Computed values

According to TASK, a phosphorus vacancy near the interface of Al2O3 with the In-terminated (001) surface of InP (at 2.0 Å into InP off interface 1, the cation-terminated InP (001) upper face bordering Al2O3, with bonds to 4 In) (remark: one site in one model; one charge is only metastable; includes a wider rearrangement of the stack; the same calculation in HSE06 missed its lab check) has a transition level above valence band of InP (+3/+1) of -0.28 eV and a transition level above valence band of InP (+2/+1) of -0.68 eV.